Computed values

With r2SCAN+rVV10, we obtain for HfNb5 [No. 164] a total magnetic moment per atom of 0.00 μ_B/atom. With r2SCAN meta-GGA, we obtain for a (100)-oriented Ga4BiSb3 surface [No. 215] a surface energy γ of 0.66 J/m². Calculations on Ba4AlVO8 [No. 7] with r2SCAN meta-GGA yield a bulk modulus of 67 GPa. With r2SCAN meta-GGA, we obtain for KBaTiNbO6 [No. 160] (remark: without LO-TO splitting) a maximum zone-center phonon frequency (no LO-TO splitting) of 839 cm^-1. Calculations on Ti2TaRe3 [No. 164] with r2SCAN meta-GGA yield a V/N of 15.4 Å^3/atom. Calculations on a (100)-oriented MgAl2O4 spinel surface [No. 227] with r2SCAN meta-GGA yield a valence band maximum below the vacuum level of 6.52 eV. Calculations on MgGa2SiN4 [No. 148] with r2SCAN meta-GGA yield an enthalpy of formation of -0.67 eV per atom. With HSE06 hybrid DFT, we obtain for MgHgS2 [R-3m] a theoretical E_gap of 2.62 eV.